DFT results

According to PBE, La2Y2Sc2O9 (P3m1) (on the lattice of La2Y2Lu2O9) (remark: doubtful) has a hole mass (harmonic mean over directions) of 5.319 m_e.
At the PBE+D3(BJ) level, In$_2$PI (R3m) (at 2 GPa) shows a hole mass (harmonic mean over directions) of 0.382 m_e.
According to GLLB-SC, GeSiN$_2$O (Cc) (remark: doubtful) has a hole mass (harmonic mean over directions) of 4.934 m_e.
At the PBE+D3(BJ) level, SnPtS4 (P-3m1) shows a hole mass (harmonic mean over directions) of 1.409 m_e, a shear modulus (Hill average) of 29.16 GPa, a Young's modulus (Hill average) of 72.12 GPa, an elastic constant C11 of 165.8 GPa and an elastic constant C12 of 47.81 GPa.
According to r²SCAN, KBBF (KBe$_2$BO$_3$F$_2$) (R32) (biaxially strained by -2.25% in the (0001) plane) (remark: doubtful) has a hole mass (harmonic mean over directions) of 1.913 m_e.
According to MS2, Ge5S2SeTe2 (I4mm) has a hole mass (harmonic mean over directions) of 0.161 m_e.
According to PBEsol, H$_2$SnWO$_6$ (R-3) has a hole mass (harmonic mean over directions) of 1.103 m_e.
According to PBEsol, MgSc$_2$GeO$_6$ (P2$_1$/c) (at 5 GPa) (remark: doubtful) has a hole mass (harmonic mean over directions) of 1.216 m_e.
According to optB88-vdW, B$_2$NP (Cmm2) has a hole mass (harmonic mean over directions) of 0.510 m_e.
At the r²SCAN level, ZnCdSSe (Pm) (+2% uniaxial strain along [010], other dimensions held) shows a hole mass (harmonic mean over directions) of 0.317 m_e, an energy relative to the unstrained cell of 2.669 meV/atom and a uniaxial stress, positive in tension of 1.964 GPa.
At the LDA level, Sr$_2$HfZrO$_6$ (Amm2) (remark: doubtful) shows a hole mass (harmonic mean over directions) of 1.320 m_e.
At the PBE level, Cu$_2$Se (copper(I) selenide) (Pn-3m) (at 3 GPa) (remark: doubtful) shows a hole mass (harmonic mean over directions) of 0.724 m_e. In experiments on Cu2Se (α, Fm-3m) at ambient pressure, the hole mass is 0.5 m_e.
According to r2SCAN+D3(BJ), Sn$_2$SSe$_3$ (P-3m1) (at 1 GPa) (remark: doubtful) has a hole mass (harmonic mean over directions) of 0.908 m_e.
According to PBE, Sc$_2$InAlO$_6$ (R3) (biaxially strained by -1% in the (0001) plane) (remark: doubtful) has a hole mass (harmonic mean over directions) of 1.562 m_e.
At the PBEsol level, In$_2$Ga$_3$AlP$_6$ (P3m1) shows a hole mass (harmonic mean over directions) of 0.289 m_e, a shear modulus (Hill average) of 41.78 GPa, a Young's modulus (Hill average) of 106.2 GPa, an elastic constant C11 of 136.0 GPa and an elastic constant C12 of 51.11 GPa.
According to PBE, an atomically thin sheet of MoSeTe has a hole mass (harmonic mean over directions) of 0.820 m_e.
According to r²SCAN, Sr2HfPbO6 (Fm-3m) (remark: doubtful) has a hole mass (harmonic mean over directions) of 1.261 m_e.
At the PBE+D3(BJ) level, orthorhombic silicon diselenide (Ibam) shows a hole mass (harmonic mean over directions) of 1.193 m_e.
At the TPSS level, NaTaN$_2$ (R-3m) (remark: doubtful) shows a hole mass (harmonic mean over directions) of 0.319 m_e.
According to PBEsol, AlInO$_3$ (R-3c) has a hole mass (harmonic mean over directions) of 1.713 m_e.
According to optB88-vdW, 24R-silicon carbide (+3% biaxial strain in (0001), no Poisson relaxation) has a hole mass (harmonic mean over directions) of 0.523 m_e. When unstrained SiC (phase not stated) is measured, the hole mass is 1 m_e.
According to revPBE, Al$_2$AsSb (P3m1) (remark: doubtful: the gap is so narrow that the bands may be inverted) has a hole mass (harmonic mean over directions) of 0.204 m_e.
According to PBE, BaCaTi$_2$O$_6$ (Amm2) (biaxially strained by -1.5% in the (001) plane) has a hole mass (harmonic mean over directions) of 1.319 m_e, an energy relative to the unstrained cell of 6.362 meV/atom and a mean in-plane stress, positive in tension of -5.174 GPa.
According to PBEsol, AgPS$_2$ (R-3) has a hole mass (harmonic mean over directions) of 2.221 m_e.